Relaxed structures from a DFT study of interstitial Pd in Ge4SeS3 (P-1)

They can include metastable forms and reference structures, such as a clean host or a free molecule. Learned potentials proposed many of the starting structures, and made any amorphous part.

A periodic cell (Ge72PdS54Se18), relaxed in r2SCAN+rVV10:
145
Lattice="6.8548 8.5378 -10.6638 6.9353 8.5062 10.6651 10.3842 -8.4173 -10.6642" pbc="T T T"
Ge 14.655 0.807 -17.265
Pd 15.211 2.939 -16.133
Ge 14.215 -0.889 -14.601
Ge 18.84 4.815 -14.613
Ge 16.607 1.791 -14.498
Ge 12.975 4.809 -14.524
Se 14.389 -3.407 -14.399
S 16.614 -0.538 -14.322
Se 13.172 2.265 -14.323
S 15.382 5.125 -14.295
S 21.208 5.153 -14.324
S 11.472 -3.411 -12.227
S 13.756 -0.582 -12.23
S 10.289 2.244 -12.241
S 16.089 2.264 -12.243
S 12.549 5.098 -12.18
S 18.343 5.103 -12.243
Ge 11.355 -0.99 -11.948
Ge 10.154 4.663 -11.934
Ge 15.97 4.709 -11.947
Ge 12.515 7.528 -11.88
Ge 18.294 7.531 -11.898
Ge 13.705 1.813 -11.847
Ge 10.498 -7.334 -9.386
Ge 9.306 -1.68 -9.415
Ge 15.095 -1.665 -9.402
Ge 8.13 3.968 -9.43
Ge 13.911 4.004 -9.401
Ge 19.695 4.021 -9.406
Ge 10.476 6.782 -9.369
Ge 16.236 6.822 -9.354
Ge 22.013 6.873 -9.351
Ge 12.801 -4.519 -9.346
Ge 11.638 1.143 -9.347
Ge 17.436 1.153 -9.326
S 12.718 -2.094 -9.062
S 9.263 0.733 -9.059
S 15.041 0.757 -9.061
S 11.535 3.564 -9.071
S 17.316 3.58 -9.07
S 8.088 6.38 -9.087
S 13.847 6.421 -9.064
S 19.628 6.437 -9.061
S 10.371 9.205 -9.097
S 16.145 9.232 -9.071
S 10.405 -4.944 -8.976
S 21.928 9.314 -8.993
S 7.006 -4.51 -6.967
S 6.361 0.749 -7.018
S 12.166 0.736 -6.996
S 5.243 6.314 -7.002
S 10.982 6.378 -7.006
S 16.748 6.398 -7.003
Se 9.808 -2.112 -6.919
Se 8.617 3.581 -6.939
Se 14.393 3.609 -6.917
Se 7.517 9.176 -6.922
Se 13.217 9.265 -6.938
Se 19.038 9.283 -6.91
Ge 5.379 3.898 -6.751
Ge 6.618 -1.801 -6.747
Ge 12.294 -1.659 -6.703
Ge 8.707 1.053 -6.697
Ge 14.537 1.082 -6.695
Ge 11.117 3.973 -6.706
Ge 16.901 3.997 -6.707
Ge 7.625 6.652 -6.716
Ge 13.355 6.745 -6.7
Ge 19.111 6.761 -6.698
Ge 10.019 9.589 -6.728
Ge 15.716 9.701 -6.714
Ge 10.325 -4.599 -6.581
Ge 8.44 -0.996 -3.966
Ge 5.049 1.873 -3.965
Ge 10.824 1.893 -3.969
Ge 7.292 4.62 -3.965
Ge 9.662 7.528 -3.97
Ge 15.413 7.569 -3.966
Ge 11.89 10.291 -3.965
Ge 17.607 10.334 -3.96
Ge 14.236 13.227 -3.963
Ge 14.227 -0.974 -3.939
Ge 16.591 1.928 -3.949
Ge 13.051 4.655 -3.946
Ge 18.811 4.693 -3.934
Se 5.195 -0.652 -3.712
Se 10.96 -0.639 -3.728
Se 16.737 -0.601 -3.726
S 7.42 2.226 -3.653
S 13.194 2.252 -3.655
S 18.963 2.291 -3.651
Se 9.797 5.007 -3.729
Se 15.56 5.043 -3.727
S 12.028 7.895 -3.659
S 17.786 7.932 -3.65
Se 8.629 10.683 -3.731
Se 14.383 10.697 -3.725
S 16.604 13.585 -3.633
S 2.271 -0.641 -1.581
S 8.041 -0.609 -1.58
S 13.818 -0.579 -1.566
S 4.553 2.196 -1.595
S 10.336 2.197 -1.6
S 16.098 2.244 -1.58
S 6.869 5.039 -1.595
S 12.656 5.056 -1.579
S 9.168 7.848 -1.595
S 14.933 7.889 -1.597
S 11.47 10.718 -1.595
S 13.736 13.544 -1.594
Ge 2.165 1.782 -1.296
Ge 7.955 1.81 -1.286
Ge 13.707 1.847 -1.29
Ge 6.795 7.438 -1.26
Ge 12.548 7.477 -1.286
Ge 11.353 13.142 -1.301
Ge 4.489 4.608 -1.242
Ge 10.283 4.614 -1.224
Ge 16.026 4.661 -1.233
Ge 9.123 10.254 -1.21
Ge 14.858 10.299 -1.224
Ge 13.686 15.965 -1.238
Ge 5.885 1.122 1.232
Ge 11.662 1.141 1.254
Ge 8.205 3.912 1.318
Ge 10.523 6.755 1.293
Ge 12.828 9.62 1.325
Ge 13.939 3.999 1.363
S 11.502 3.547 1.52
S 13.857 6.483 1.514
S 12.685 12.072 1.549
S 5.786 3.535 1.556
S 8.133 6.349 1.587
S 10.432 9.179 1.592
S 8.67 3.527 3.637
S 3.002 3.458 3.666
Se 5.211 6.364 3.737
S 7.564 9.159 3.678
Se 9.798 12.029 3.734
Se 11.025 6.349 3.769
Ge 5.38 3.829 3.927
Ge 11.198 3.81 3.93
Ge 7.717 6.746 3.949
Ge 9.947 9.505 3.954
Ge 9.624 7.448 6.718

A periodic cell (Ge72PdS54Se18, charge +1, atomic moments summing to 0.7 μB), relaxed in r2SCAN+rVV10:
145
Lattice="6.8548 8.5378 -10.6638 6.9353 8.5062 10.6651 10.3842 -8.4173 -10.6642" pbc="T T T"
Ge 14.53 1.165 -17.381
Ge 14.25 -0.893 -14.693
Ge 16.473 1.888 -14.624
Ge 13.088 4.737 -14.62
Ge 18.846 4.781 -14.617
Se 13.21 2.21 -14.367
Se 18.985 2.248 -14.402
S 16.601 -0.531 -14.348
S 15.454 5.096 -14.305
S 21.216 5.151 -14.329
S 11.444 -3.344 -12.327
S 13.678 -0.6 -12.323
S 10.295 2.25 -12.256
S 16.081 2.248 -12.247
S 12.586 5.063 -12.25
S 18.362 5.09 -12.248
Ge 11.256 -0.915 -12.07
Ge 13.709 1.84 -11.873
Ge 10.197 4.672 -11.949
Ge 15.977 4.679 -11.948
Ge 12.542 7.471 -11.883
Ge 18.305 7.505 -11.887
Pd 13.688 -2.635 -10.687
Ge 15.54 -1.618 -9.464
Ge 10.454 -7.342 -9.41
Ge 9.304 -1.722 -9.376
Ge 17.466 1.21 -9.358
Ge 8.144 3.969 -9.437
Ge 13.9 3.991 -9.429
Ge 19.688 4.043 -9.438
Ge 10.461 6.801 -9.367
Ge 16.218 6.825 -9.368
Ge 22.003 6.85 -9.379
Ge 11.671 1.101 -9.32
Ge 12.66 -4.444 -9.235
S 10.315 -4.944 -9.058
S 9.285 0.707 -9.067
S 15.095 0.736 -9.099
S 11.539 3.549 -9.08
S 17.317 3.61 -9.084
S 8.075 6.386 -9.085
S 13.836 6.405 -9.073
S 19.618 6.452 -9.079
S 10.36 9.231 -9.083
S 16.108 9.249 -9.073
S 21.884 9.267 -9.081
S 12.216 -2.058 -8.952
S 7.502 -4.975 -6.98
Se 15.51 -2.053 -6.977
S 6.397 0.686 -6.997
S 12.174 0.754 -6.951
S 5.214 6.328 -7.029
S 10.967 6.377 -7.01
S 16.744 6.405 -7.01
Se 8.623 3.57 -6.94
Se 14.406 3.585 -6.949
Se 7.426 9.22 -6.931
Se 13.205 9.241 -6.91
Se 18.965 9.291 -6.937
Se 9.683 -2.06 -6.843
Ge 5.366 3.922 -6.757
Ge 9.855 -4.588 -6.663
Ge 6.491 -1.723 -6.7
Ge 8.774 1.038 -6.709
Ge 14.561 1.063 -6.714
Ge 11.13 3.97 -6.724
Ge 16.898 4.007 -6.718
Ge 7.581 6.694 -6.723
Ge 13.337 6.717 -6.703
Ge 19.112 6.768 -6.717
Ge 9.932 9.608 -6.724
Ge 15.711 9.638 -6.7
Ge 12.236 -1.644 -6.591
Ge 7.356 4.575 -4.065
Ge 5.1 1.825 -4.039
Ge 10.831 1.884 -3.965
Ge 16.572 1.93 -3.969
Ge 13.046 4.645 -3.964
Ge 18.799 4.677 -4.018
Ge 9.635 7.538 -3.97
Ge 15.346 7.591 -3.985
Ge 17.626 10.396 -3.964
Ge 14.23 13.246 -3.95
Ge 8.455 -1.037 -3.946
Ge 14.217 -0.982 -3.937
Se 4.024 4.983 -3.87
Ge 11.863 10.318 -3.947
Se 5.186 -0.674 -3.713
Se 10.963 -0.641 -3.716
Se 16.732 -0.595 -3.739
S 7.46 2.187 -3.687
S 13.2 2.247 -3.659
S 18.952 2.3 -3.66
Se 9.821 5.008 -3.748
Se 15.549 5.063 -3.749
S 11.994 7.91 -3.654
S 17.726 7.979 -3.733
Se 14.375 10.714 -3.724
S 16.597 13.623 -3.637
S 6.915 5.016 -1.654
S 2.267 -0.582 -1.563
S 8.059 -0.633 -1.571
S 13.822 -0.587 -1.572
S 4.578 2.198 -1.634
S 10.34 2.199 -1.593
S 16.098 2.244 -1.6
S 12.646 5.059 -1.589
S 9.116 7.853 -1.592
S 14.905 7.885 -1.605
S 11.459 10.716 -1.582
S 13.74 13.553 -1.586
Ge 4.649 4.519 -1.529
Ge 6.753 7.456 -1.351
Ge 2.145 1.834 -1.298
Ge 7.959 1.787 -1.302
Ge 13.707 1.84 -1.295
Ge 16.004 4.661 -1.262
Ge 12.522 7.48 -1.296
Ge 11.35 13.143 -1.303
Ge 10.279 4.613 -1.241
Ge 9.084 10.287 -1.247
Ge 14.858 10.303 -1.243
Ge 13.676 15.975 -1.241
Ge 11.624 1.161 1.241
Ge 5.893 1.088 1.275
Ge 8.219 3.904 1.342
Ge 13.934 3.989 1.318
Ge 10.477 6.787 1.274
Ge 12.821 9.598 1.301
S 5.847 3.493 1.613
S 11.552 3.572 1.599
S 8.082 6.34 1.605
S 13.792 6.386 1.615
S 10.428 9.203 1.59
S 12.705 12.027 1.554
S 2.934 3.494 3.679
S 8.711 3.505 3.693
S 7.561 9.178 3.667
Se 9.79 12.049 3.71
Se 10.892 6.416 3.763
Ge 5.321 3.844 3.96
Ge 11.078 3.887 3.975
Ge 7.663 6.776 3.987
Ge 9.939 9.524 3.955
Ge 9.605 7.485 6.734

A periodic cell (Ge72PdS54Se18, charge +2), relaxed in r2SCAN+rVV10:
145
Lattice="6.8548 8.5378 -10.6638 6.9353 8.5062 10.6651 10.3842 -8.4173 -10.6642" pbc="T T T"
Se 17.824 0.825 -17.654
Ge 14.462 1.303 -17.205
Ge 14.236 -0.913 -14.625
Ge 16.486 1.869 -14.606
Ge 13.133 4.729 -14.65
Ge 18.914 4.763 -14.623
Se 14.372 -3.448 -14.429
S 16.618 -0.55 -14.375
Se 13.239 2.202 -14.4
S 15.501 5.085 -14.338
S 21.296 5.095 -14.327
S 13.781 -0.609 -12.263
S 10.338 2.18 -12.261
S 12.66 5.044 -12.278
S 18.389 5.097 -12.264
S 11.459 -3.448 -12.242
S 16.101 2.249 -12.239
Ge 11.385 -1.019 -11.975
Ge 10.292 4.588 -12.006
Ge 15.996 4.672 -11.977
Ge 13.731 1.809 -11.904
Ge 12.55 7.461 -11.912
Ge 18.168 7.495 -11.921
Pd 22.535 7.497 -11.614
Ge 19.709 4.025 -9.486
Ge 10.379 -7.253 -9.447
Ge 12.811 -4.521 -9.376
Ge 9.28 -1.679 -9.441
Ge 15.091 -1.649 -9.413
Ge 11.643 1.113 -9.363
Ge 17.427 1.143 -9.362
Ge 8.242 3.684 -9.407
Ge 13.936 3.995 -9.425
Ge 10.717 6.783 -9.386
Ge 16.222 6.843 -9.379
Ge 21.78 7.224 -9.349
S 8.272 6.207 -9.152
S 10.4 -4.89 -9.062
S 12.719 -2.103 -9.117
S 15.027 0.763 -9.077
S 11.56 3.541 -9.091
S 17.355 3.58 -9.12
S 13.852 6.416 -9.054
S 19.591 6.529 -9.11
S 10.386 9.174 -9.102
S 16.103 9.254 -9.084
S 9.251 0.732 -9.047
S 21.774 9.501 -8.954
S 5.206 6.381 -7.262
Se 9.791 -2.062 -6.95
S 6.366 0.719 -7.008
S 12.17 0.708 -7.013
S 10.99 6.356 -7.022
S 16.785 6.39 -7.027
Se 13.197 9.272 -6.957
S 7.514 -4.856 -6.95
Se 8.647 3.572 -6.918
Se 14.43 3.61 -6.948
Se 18.923 9.335 -6.903
Ge 12.308 -1.699 -6.752
Ge 5.376 3.94 -6.841
Ge 7.516 6.778 -6.752
Ge 9.901 -4.568 -6.671
Ge 6.512 -1.688 -6.719
Ge 8.739 1.038 -6.672
Ge 14.535 1.086 -6.714
Ge 11.171 3.947 -6.729
Ge 16.944 3.979 -6.744
Ge 13.36 6.758 -6.685
Ge 19.116 6.815 -6.673
Ge 9.971 9.599 -6.736
Ge 15.7 9.658 -6.708
Ge 14.291 -1.097 -4.221
Ge 8.431 -1.052 -3.99
Ge 4.978 1.87 -3.957
Ge 10.735 1.907 -3.983
Ge 13.003 4.729 -3.985
Ge 9.638 7.533 -3.975
Ge 15.444 7.531 -4.003
Ge 11.871 10.305 -3.961
Ge 17.667 10.285 -3.967
Ge 14.376 13.155 -4.001
Ge 16.531 1.839 -3.868
Ge 7.24 4.64 -3.942
Ge 18.79 4.624 -3.929
Se 15.541 5.013 -3.768
Se 14.406 10.626 -3.781
Se 5.138 -0.655 -3.726
Se 10.902 -0.625 -3.744
S 7.351 2.234 -3.675
S 13.106 2.327 -3.741
Se 9.762 5.008 -3.749
S 12.002 7.895 -3.699
S 17.817 7.879 -3.676
Se 8.621 10.659 -3.743
S 16.739 13.507 -3.71
S 18.918 2.203 -3.593
Se 16.597 -0.644 -3.294
S 13.587 -0.417 -1.833
S 8.033 -0.607 -1.621
S 4.492 2.185 -1.586
S 10.288 2.215 -1.614
S 15.97 2.298 -1.567
S 6.848 5.04 -1.587
S 12.619 5.072 -1.604
S 14.931 7.837 -1.639
S 9.151 7.855 -1.618
S 11.496 10.69 -1.594
S 2.407 -0.756 -1.479
S 14.054 13.177 -1.545
Ge 13.549 1.986 -1.399
Ge 2.124 1.761 -1.253
Ge 7.9 1.815 -1.325
Ge 4.467 4.62 -1.27
Ge 10.242 4.638 -1.263
Ge 15.988 4.71 -1.27
Ge 6.759 7.467 -1.342
Ge 12.532 7.489 -1.339
Ge 14.892 10.244 -1.281
Ge 9.123 10.277 -1.263
Ge 11.541 13.159 -1.31
Ge 14.354 15.283 -0.585
Ge 5.889 1.151 1.218
Ge 11.611 1.177 1.25
Ge 10.456 6.79 1.235
Ge 8.192 3.939 1.302
Ge 13.94 4.002 1.327
Ge 12.792 9.543 1.28
S 12.768 11.978 1.511
S 5.802 3.558 1.596
S 11.556 3.591 1.603
S 8.082 6.361 1.566
S 13.84 6.418 1.568
S 10.398 9.213 1.589
S 2.955 3.463 3.639
S 8.707 3.531 3.667
Se 10.931 6.431 3.735
S 7.549 9.165 3.673
Se 9.811 12.08 3.667
Se 5.195 6.379 3.768
Ge 7.716 6.759 3.926
Ge 9.919 9.543 3.949
Ge 5.323 3.834 3.965
Ge 11.076 3.902 3.969
Ge 9.599 7.354 6.716

A periodic cell (Ge32PdS24Se8, charge +2), relaxed in r2SCAN+rVV10 with forces of up to 0.12 eV/Å left:
65
Lattice="2.3529 -11.3034 -0.0003 -11.5463 -0.0593 -0.0006 -3.515 2.8268 -10.6645" pbc="T T T"
Ge -4.654 -4.498 -9.624
Ge -2.279 -1.754 -9.482
Ge -12.555 -7.551 -9.429
Ge -6.801 -7.462 -9.443
Ge -8.029 -1.778 -9.412
Ge -11.445 0.96 -9.384
Ge -5.698 1.017 -9.389
Ge -10.257 -4.641 -9.341
S -6.978 -5.029 -9.153
S -9.159 -7.91 -9.116
S -3.398 -7.835 -9.122
S -10.399 -2.241 -9.077
S -4.67 -2.105 -9.144
S -13.848 0.58 -9.103
S -8.091 0.63 -9.077
S -12.65 -5.114 -9.035
S -4.165 -4.852 -7.166
Se -0.495 -7.833 -6.95
S -9.755 -5.083 -7.031
S -10.948 0.567 -7.017
S -5.175 0.673 -7.03
Se -6.308 -7.827 -6.931
Ge -1.865 -4.572 -6.888
Se -7.52 -2.167 -6.931
Se -1.744 -2.147 -6.918
Ge -9.543 -7.498 -6.769
Ge -3.792 -7.694 -6.745
Ge -7.372 -4.684 -6.742
Ge -10.755 -1.832 -6.709
Ge -5.019 -1.763 -6.739
Ge -8.578 0.939 -6.701
Ge -2.782 0.96 -6.738
Pd -3.161 -5.792 -5.198
Ge -7.63 -6.845 -4.075
Ge -9.84 -9.587 -4.022
Ge -4.133 -9.464 -3.956
Ge -11.157 -3.868 -3.963
Ge -8.9 -1.098 -3.967
Ge -3.096 -1.031 -3.951
Ge -5.429 -3.761 -3.881
Se -12.111 -0.798 -3.753
Se -6.364 -0.683 -3.772
S -7.463 -9.223 -3.7
Se -10.919 -6.433 -3.722
S -8.784 -3.52 -3.681
S -1.728 -9.132 -3.635
Ge -1.731 -6.846 -3.65
Se -5.138 -6.3 -3.62
S -3.038 -3.434 -3.618
S -8.026 -6.36 -1.67
S -4.583 -9.176 -1.593
S 1.244 -9.182 -1.613
S -0.068 -3.484 -1.596
S -5.894 -3.445 -1.556
S -9.243 -0.707 -1.59
S -3.482 -0.66 -1.566
S -2.295 -6.289 -1.453
Ge -6.996 -9.587 -1.312
Ge -8.266 -3.938 -1.329
Ge -2.447 -3.8 -1.258
Ge -5.903 -1.019 -1.253
Ge -1.122 -9.589 -1.213
Ge -10.354 -6.847 -1.232
Ge -11.621 -1.113 -1.247
Ge -4.668 -6.812 -1.078

A periodic cell (Ge32PdS24Se8), relaxed in r2SCAN+rVV10:
65
Lattice="2.3529 -11.3034 -0.0003 -11.5463 -0.0593 -0.0006 -3.515 2.8268 -10.6645" pbc="T T T"
Ge -5.803 1.12 -9.629
Ge -13.732 -1.863 -9.492
Ge -6.9 -7.395 -9.419
Ge -1.081 -7.419 -9.401
Ge -10.292 -4.648 -9.374
Ge -4.499 -4.643 -9.395
Ge -8.007 -1.785 -9.404
Ge -11.434 1.005 -9.41
S -4.571 -2.238 -9.252
S -13.784 0.547 -9.237
S -9.262 -7.869 -9.082
S -3.481 -7.799 -9.128
S -12.679 -5.062 -9.079
S -6.912 -4.981 -9.071
S -10.389 -2.225 -9.099
S -8.133 0.648 -9.126
S -5.077 0.608 -7.289
S -9.76 -5.038 -7.019
S -3.982 -5.029 -7.017
S -10.911 0.596 -7.028
Se -6.38 -7.784 -6.937
Se -0.617 -7.782 -6.91
Se -7.511 -2.093 -6.912
Se -1.759 -2.115 -6.947
Ge -4.942 -1.749 -6.796
Ge -9.647 -7.444 -6.713
Ge -3.86 -7.438 -6.745
Ge -7.385 -4.626 -6.702
Ge -1.615 -4.646 -6.706
Ge -10.773 -1.801 -6.734
Ge -8.554 0.996 -6.733
Ge -2.721 0.975 -6.749
Pd -4.449 0.185 -4.951
Ge -7.732 -6.745 -3.971
Ge -1.953 -6.727 -3.974
Ge -11.083 -3.921 -3.999
Ge -5.28 -3.831 -3.957
Ge -8.924 -1.118 -3.955
Ge -9.976 -9.576 -3.937
Ge -4.257 -9.487 -3.897
Se -10.969 -6.448 -3.761
Ge -2.92 -1.222 -3.827
S -7.611 -9.15 -3.661
Se -5.207 -6.363 -3.747
S -8.715 -3.516 -3.674
Se -12.059 -0.795 -3.655
S -2.889 -3.56 -3.591
Se -6.449 -0.708 -3.568
S -1.872 -9.105 -3.541
S 1.124 -9.147 -1.576
S -2.31 -6.378 -1.586
S -8.1 -6.337 -1.598
S 0.05 -3.56 -1.609
S -5.775 -3.544 -1.587
S -9.249 -0.662 -1.579
S -4.731 -9.117 -1.524
S -3.448 -0.694 -1.494
Ge -7.105 -9.538 -1.284
Ge -10.481 -6.775 -1.255
Ge -8.176 -3.918 -1.31
Ge -1.237 -9.572 -1.177
Ge -4.721 -6.708 -1.238
Ge -2.31 -3.99 -1.187
Ge -11.541 -1.215 -1.126
Ge -5.825 -1.152 -1.086

A periodic cell (Ge32PdS24Se8), relaxed in r2SCAN+rVV10 with forces of up to 0.13 eV/Å left:
65
Lattice="2.3529 -11.3034 -0.0003 -11.5463 -0.0593 -0.0006 -3.515 2.8268 -10.6645" pbc="T T T"
Ge -1.213 -7.358 -9.642
Ge -6.908 -7.442 -9.377
Ge -10.345 -4.616 -9.354
Ge -8.055 -1.79 -9.418
Ge -2.256 -1.748 -9.382
Ge -5.708 1.014 -9.351
Ge -4.541 -4.651 -9.289
Ge -11.447 0.994 -9.343
S -9.278 -7.907 -9.078
S -3.553 -7.874 -9.132
S -12.756 -4.955 -9.14
S -10.437 -2.19 -9.105
S -4.64 -2.221 -9.056
S -13.847 0.632 -9.083
S -8.098 0.623 -9.079
S -6.948 -5.024 -9.021
Se -0.762 -7.495 -7.147
S -3.973 -5.071 -6.957
S -9.844 -4.951 -6.999
S -10.917 0.579 -6.989
S -5.187 0.621 -6.998
Se -6.384 -7.821 -6.907
Se -7.568 -2.144 -6.921
Se -1.774 -2.108 -6.906
Ge -3.827 -7.473 -6.729
Ge -9.724 -7.422 -6.703
Ge -7.487 -4.665 -6.673
Ge -1.572 -4.728 -6.726
Ge -10.8 -1.825 -6.727
Ge -5.061 -1.773 -6.703
Ge -2.765 0.7 -6.679
Ge -8.554 0.969 -6.709
Pd 0.117 -8.736 -5.209
Ge -5.366 -3.863 -3.958
Ge -8.873 -1.154 -3.967
Ge -4.207 -9.519 -3.948
Ge -7.785 -6.784 -3.932
Ge -2.044 -6.679 -3.863
Ge -11.128 -3.903 -3.949
Ge -3.11 -1.105 -3.936
Ge -9.817 -9.738 -3.765
Se -11.054 -6.419 -3.662
Se -5.265 -6.394 -3.721
Se -6.366 -0.738 -3.723
S -7.549 -9.203 -3.611
S -1.853 -9.083 -3.567
S -8.747 -3.552 -3.649
S -2.986 -3.493 -3.633
Se -12.111 -0.872 -3.649
S -4.662 -9.167 -1.564
S -8.144 -6.349 -1.558
S -5.832 -3.532 -1.583
S -0.041 -3.548 -1.557
S -9.238 -0.732 -1.574
S -3.505 -0.677 -1.575
S 1.129 -9.182 -1.491
S -2.413 -6.285 -1.517
Ge -8.228 -3.924 -1.273
Ge -2.458 -3.868 -1.256
Ge -7.012 -9.63 -1.228
Ge -1.281 -9.58 -1.203
Ge -4.789 -6.743 -1.213
Ge -5.885 -1.115 -1.22
Ge 1.051 -6.736 -1.147
Ge -11.584 -1.214 -1.127

A periodic cell (Ge72PdS54Se18, charge +1, atomic moments summing to 0.8 μB), relaxed in r2SCAN+rVV10:
145
Lattice="6.8548 8.5378 -10.6638 6.9353 8.5062 10.6651 10.3842 -8.4173 -10.6642" pbc="T T T"
Ge 14.608 1.167 -17.397
Ge 14.276 -0.932 -14.655
Ge 16.478 1.877 -14.601
Ge 13.087 4.706 -14.632
Ge 18.849 4.784 -14.596
Se 13.247 2.159 -14.412
Se 18.989 2.26 -14.378
S 16.637 -0.529 -14.331
S 15.45 5.12 -14.316
S 21.218 5.144 -14.298
S 13.757 -0.61 -12.28
S 12.604 5.008 -12.289
S 11.436 -3.388 -12.249
S 10.324 2.21 -12.241
S 16.08 2.288 -12.236
S 18.363 5.096 -12.238
Ge 11.348 -0.979 -11.992
Ge 10.234 4.63 -11.976
Ge 15.97 4.707 -11.957
Ge 13.713 1.83 -11.928
Ge 12.496 7.496 -11.949
Ge 18.309 7.513 -11.893
Ge 10.554 -7.338 -9.431
Ge 9.294 -1.667 -9.419
Ge 15.087 -1.653 -9.376
Ge 11.631 1.144 -9.361
Ge 17.428 1.164 -9.356
Ge 8.136 3.971 -9.426
Ge 13.901 3.994 -9.425
Ge 19.688 4.022 -9.416
Ge 16.242 6.814 -9.354
Ge 22.032 6.837 -9.358
Ge 10.484 6.754 -9.337
Ge 12.838 9.558 -9.303
Ge 12.715 -4.38 -9.091
S 9.244 0.746 -9.06
S 15.026 0.742 -9.061
S 11.531 3.557 -9.082
S 17.311 3.582 -9.083
S 8.088 6.39 -9.053
S 19.638 6.443 -9.066
S 16.151 9.234 -9.07
S 21.975 9.274 -9.102
S 10.45 -4.888 -9.016
S 12.69 -2.056 -9.018
S 13.853 6.41 -9.049
S 10.443 9.192 -9.019
S 7.575 -4.965 -7.008
S 6.391 0.69 -7.009
S 12.152 0.76 -6.984
S 5.226 6.341 -6.996
S 11.002 6.359 -6.98
S 16.775 6.397 -7.004
Se 9.772 -2.048 -6.916
Se 8.617 3.584 -6.937
Se 14.4 3.592 -6.94
Se 7.475 9.227 -6.939
Se 19.04 9.29 -6.947
Se 13.285 9.217 -6.848
Ge 6.533 -1.716 -6.719
Ge 8.757 1.062 -6.69
Ge 14.532 1.082 -6.682
Ge 5.373 3.929 -6.733
Ge 11.126 3.957 -6.703
Ge 16.913 3.99 -6.718
Ge 7.597 6.691 -6.688
Ge 13.381 6.683 -6.672
Ge 19.147 6.763 -6.705
Ge 9.962 9.597 -6.659
Ge 15.792 9.643 -6.703
Ge 9.907 -4.562 -6.613
Ge 12.257 -1.613 -6.607
Ge 5.112 1.795 -4.1
Ge 10.83 1.891 -3.956
Ge 16.593 1.902 -3.957
Ge 9.655 7.55 -3.958
Ge 15.411 7.561 -3.966
Ge 14.248 13.193 -3.954
Ge 8.441 -1.014 -3.935
Ge 14.218 -0.99 -3.915
Ge 13.029 4.641 -3.938
Ge 7.24 4.66 -3.933
Ge 18.81 4.694 -3.932
Ge 11.876 10.307 -3.918
Ge 17.663 10.32 -3.948
Se 5.229 -0.78 -3.815
Se 10.959 -0.633 -3.716
S 7.45 2.25 -3.706
S 18.976 2.276 -3.675
Se 4.005 4.923 -3.673
Se 9.751 5.028 -3.72
Se 15.536 5.036 -3.741
S 17.784 7.917 -3.677
Se 14.386 10.676 -3.714
S 16.617 13.532 -3.677
S 13.202 2.243 -3.641
S 12.022 7.902 -3.646
S 4.676 1.721 -1.738
S 2.271 -0.759 -1.584
S 8.021 -0.583 -1.577
S 13.828 -0.583 -1.555
S 10.314 2.211 -1.6
S 16.123 2.247 -1.6
S 12.634 5.061 -1.572
S 9.172 7.88 -1.592
S 14.935 7.875 -1.596
S 11.474 10.722 -1.558
S 13.749 13.525 -1.589
S 6.833 5.105 -1.549
Ge 2.261 1.64 -1.426
Ge 7.899 1.832 -1.34
Ge 13.734 1.84 -1.29
Ge 16.015 4.665 -1.263
Ge 6.797 7.523 -1.307
Ge 12.542 7.482 -1.293
Ge 11.363 13.14 -1.28
Ge 10.264 4.62 -1.242
Ge 4.443 5.035 -1.188
Ge 9.105 10.293 -1.231
Ge 14.889 10.293 -1.23
Ge 13.689 15.924 -1.245
Pd 3.817 3.009 0.028
Ge 11.666 1.141 1.236
Ge 10.466 6.796 1.232
Ge 8.224 3.931 1.293
Ge 13.974 3.969 1.294
Ge 12.796 9.615 1.296
S 11.596 3.557 1.6
S 8.092 6.346 1.584
S 13.863 6.386 1.573
S 10.409 9.213 1.596
S 12.696 12.034 1.569
S 5.828 3.453 1.672
S 8.742 3.507 3.647
Se 10.959 6.406 3.713
S 7.559 9.158 3.664
Se 9.795 12.057 3.739
S 2.948 3.508 3.78
Se 5.2 6.362 3.753
Ge 5.337 3.855 4.037
Ge 11.105 3.886 3.967
Ge 7.722 6.756 3.954
Ge 9.93 9.53 3.961
Ge 9.64 7.385 6.686
Se 6.349 7.796 6.939

A periodic cell (Ge32PdS24Se8, charge +1, atomic moments summing to 0.7 μB), relaxed in r2SCAN+rVV10 with forces of up to 0.11 eV/Å left:
65
Lattice="2.3529 -11.3034 -0.0003 -11.5463 -0.0593 -0.0006 -3.515 2.8268 -10.6645" pbc="T T T"
Ge -6.846 -7.432 -9.464
Ge -1.054 -7.407 -9.447
Ge -10.321 -4.628 -9.382
Ge -4.532 -4.582 -9.414
Ge -13.729 -1.87 -9.42
Ge -7.986 -1.802 -9.404
Ge -11.434 0.994 -9.392
Ge -5.678 1.042 -9.369
S -6.965 -5.023 -9.157
S -4.586 -2.149 -9.153
S -9.213 -7.878 -9.136
S -3.449 -7.8 -9.13
S -10.368 -2.203 -9.084
S -13.81 0.54 -9.097
S -8.058 0.617 -9.081
S -12.723 -5.076 -8.994
S -9.798 -5.048 -7.056
S -4.454 -4.893 -7.052
Se -0.539 -7.843 -6.978
S -10.915 0.626 -7.028
S -5.139 0.658 -7.038
Se -6.383 -7.834 -6.942
Se -7.454 -2.184 -6.925
Se -1.676 -2.182 -6.902
Ge -9.596 -7.448 -6.779
Ge -3.929 -7.357 -6.821
Ge -4.95 -1.78 -6.778
Ge -7.312 -4.71 -6.738
Ge -10.738 -1.759 -6.723
Ge -8.545 0.96 -6.719
Ge -2.761 0.958 -6.746
Ge -1.147 -4.63 -6.607
Pd -3.022 -5.569 -5.298
Ge -9.871 -9.564 -4.009
Ge -4.147 -9.447 -3.992
Ge -7.658 -6.791 -3.994
Ge -11.106 -3.881 -3.966
Ge -8.885 -1.081 -3.983
Ge -3.083 -1.071 -4.015
Ge -5.414 -3.802 -3.906
Se -12.115 -0.786 -3.763
Se -6.365 -0.672 -3.778
S -7.499 -9.188 -3.686
S -1.747 -9.119 -3.659
Ge -1.733 -6.816 -3.734
Se -10.887 -6.427 -3.736
S -8.754 -3.499 -3.681
Se -5.171 -6.326 -3.648
S -3.011 -3.495 -3.643
S -4.607 -9.162 -1.616
S 1.211 -9.163 -1.614
S -8.058 -6.335 -1.601
S -0.046 -3.48 -1.616
S -5.862 -3.446 -1.576
S -9.259 -0.687 -1.601
S -3.489 -0.665 -1.627
S -2.272 -6.312 -1.512
Ge -7.01 -9.572 -1.31
Ge -8.238 -3.903 -1.308
Ge -2.409 -3.87 -1.265
Ge -11.632 -1.11 -1.257
Ge -5.885 -1.021 -1.274
Ge -1.166 -9.58 -1.244
Ge -10.394 -6.812 -1.22
Ge -4.669 -6.78 -1.135
